Computed values

## half-Heusler titanium cobalt antimonide, (001)-plane biaxial strain: +1.6%
PET-OMAD-S (machine-learned potential) results
atomic volume: 16.8 Å^3/atom

## AlKO4Sn [I-4, no. 82]
SOGGA11 results
minimum optical phonon frequency ω_min at the Γ point (imaginary modes negative): 86.26 cm-1

## C2InSeTi4 [P-6m2, no. 187]
HSE06 hybrid DFT results
calculated energy gap: 0.00 eV

## rock-salt CsF [Fm-3m]
WC results
hole conductivity effective mass (directional harmonic mean): 1.864 m0